Simulation summary

crystal; space group; system; theory; remark; result; observed
BaMnAs2O8; C2/m; (100) surface, 12.1 Å film; HISS; not the ground state; maximum spin magnetic moment on a single atom 2.759 μB; -
Mg2Sc2Ir4B; I4/mmm; (101) facet, d_slab = 14.0 Å; optB88-vdW; -; work function Φ 4.3 eV; -
Ti4RuNi3; P4/mmm; substitutional Co impurity at the Ni site (site 2 of 3), substitution level 1/12; PBEsol; -; energy of substitution -0.1 eV; -
Ba2Ag4SbAs3; C222; Pb substituting for As (5-fold site), 1 in 9; HSE12s; -; N(E) within ~0.4 eV of EF 0.294 states/eV per atom; -
FeAlGe; P42/mmc; substitutional Ni impurity at the Fe site, substitution level 1/8; HISS; -; N(E) within ~0.4 eV of EF 0.345 states/eV per atom; -
Ru5NiAl6; P4/mmm; -; r²SCAN+rVV10; -; N(E) within ~0.4 eV of EF 0.602 states/eV per atom; -
cadmium sulfide; R3m; (11-20) facet, d_slab = 6.2 Å; PBEsol; -; calculated lowest direct band-gap energy E_dir 1.942 eV; bulk CdS (wurtzite, P63mc): band gap 2.42 eV (at Γ)
MgIn3Sn2; -; (010)-oriented slab, ≈14-Å-thick layer, indices in the ordered crystal's lattice basis; HSE06; -; work function Φ 4.1 eV; -
Co5BSi2; I4/mcm; (101) facet, d_slab = 3.8 Å; PBEsol; -; work function Φ 4.9 eV; -
In4Ga2PAs5; Pmm2; Ge substituting for As (site 3 of 5), 1 in 10; HSE06; -; "calculated widest gap in the density of states around EF 0.289 eV; calculated energy of the lowest unoccupied state relative to the highest occupied state 0.000 eV"; -
RhCoNiAl; I-4m2; -; r2SCAN; -; "unit cell dimension a 3.747 Å; unit-cell edge length c 6.987 Å"; -
MgTiRh4Zn2; P4/mmm; substitutional Ga impurity at the Zn site (site 1 of 2), substitution level 1/8; PBEsol; -; energy of substitution -1.1 eV; -
WMo3Se7Te; Pm; neutral missing Mo atom (next to 4 Se and 2 Te), 24 atoms/cell; HSE06+D3(BJ); -; calculated energy of the lowest unoccupied state relative to the highest occupied state 0.000 eV; -
ScInSe2; R3m; (11-20) surface, 9.6 Å film; HSE06; -; VBM depth below vacuum 5.0 eV; -
ordered Ba0.5Ca0.5As; P-6m2; (11-20) facet, d_slab = 7.1 Å; rev-vdW-DF2; doubtful: it includes the strain energy of another functional's geometry; E_surf 0.9 J/m2; -
Ba2Au4AgSi3; C222; substitutional As impurity at the Si site (5-fold site), substitution level 1/9; r2SCAN; -; "unit cell dimension a 6.535 Å; b-axis lattice constant 6.537 Å; unit-cell edge length c 10.41 Å; mean dopant-site bond length (CN = 5) 2.922 Å; volumetric strain based on volume per atom 1.171 %"; -